Calculated properties

formula, symmetry, method, shear modulus μ [GPa], modulus of elasticity [GPa]
LiBiO2(OH)2, C2/m, r²SCAN+rVV10, 27, 69
InP6N11, C2/m, r²SCAN+rVV10, 125, 314
Al23VTe12S24, P1, DFT-r2SCAN, 22, 53
Cu4Pt5IrTe11I4, C2/m, r²SCAN+rVV10, 18, 47
Be12Hf13Te12, Pmmn, r²SCAN+rVV10, 37, 92
palladseite (Pd17Se15), -, DFT-r2SCAN, 34, 93
PbCu2HgTe4, I-42m, r²SCAN+rVV10, 16, 43
Hf2Zn2GeSi, I4mm, DFT-r2SCAN, 63, 163
SrCaI4, P2/c, r²SCAN+rVV10, 7, 19
Bi2BeS4, P21/c, DFT-r2SCAN, 16, 41
Ni6IrZn3Ga2, Pmmm, DFT-r2SCAN, 72, 192
Ca2NiSi3, Fmmm, DFT-PBEsol, 50, 122
ScHf4N4, C2/m, DFT-r2SCAN, 130, 327
TlBiMoO5, P-1, DFT-PBEsol, 13, 33
Cs4NiPtAs4, Amm2, DFT-r2SCAN, 9, 25
Zn3Al2Ge3P8, I-43m, r²SCAN+rVV10, 51, 126